DFT results

HSE06 run on orthorhombic ZrO₂ in Pca2₁, No. 29, Siᵢ center (remark: this charge state isn't settled) finished: distance between Si and its nearest neighbor O in the +4 charge state = 1.75 Å, distance between Si and its nearest neighbor O in the +2 charge state = 1.71 Å, distance between Si and its nearest neighbor O in the +1 charge state = 1.67 Å, distance between Si and its nearest neighbor O in the 0 charge state = 1.69 Å, distance between Si and its nearest neighbor O in the -2 charge state = 1.76 Å